| formula | system | method | remark | O K-edge absorption onset at a cross section of 0.25 Mb [eV] | O K-edge absorption centroid position in the 528–548 eV window [eV] | energy position of peak 1 of 2 in the O K-edge X-ray absorption near-edge structure [eV] | O K-edge absorption peak energy (2nd of 2 peaks) [eV] |
|---|---|---|---|---|---|---|---|
| reduced-density amorphous InGaZnO₄ (ρ = 5.53 g cm⁻³) | O atom (neighbours Ga at 1.83 Å (which has 4 O), Zn at 1.96 Å (4 O), In at 2.06 Å (5 O)), defect-free, melt-quenched sample 4, broadened by 1 eV, energy scale aligned to the experimental peak of ZnO | LAK with a full core hole on r2SCAN geometries | such values missed their lab check; a learned potential made the glass | 531.28 | 538.45 | 534.3 | 540.5 |